formula	space group	method	bulk modulus [GPa]
TaV5Rh2 intermetallic	P-4m2	DFT-r2SCAN	232